Computed values

Formula & Case & Method & ECN(Zn) & Mean interatomic distance from Zn to its bonded neighbors [Å] & ECN(Ge) & Mean interatomic distance from Ge to its bonded neighbors [Å] & ECN(O) & Mean interatomic distance from O to its bonded neighbors [Å] \\
\hline
ZnO in the flat-layer P6_3/mmc-type hexagonal structure (planarity imposed), cation sites 2.08% occupied by Ge and 2.08% vacant for charge neutrality & stress-free, one quasi-random Zn46GeO48 cell & r2SCAN+rVV10 & 4.4 & 2.020 & 4.7 & 1.839 & 4.3 & 2.013 \\